Computed values

* CaSO4·2H2O gypsum: r²SCAN+rVV10 and r²SCAN wavenumber ν̃ of the most intense IR line 3628 1/cm, IR intensity of the most intense mode 2466 km/mol, infrared intensity sum 9419 km/mol, highest LO frequency of the IR-active modes 3688 1/cm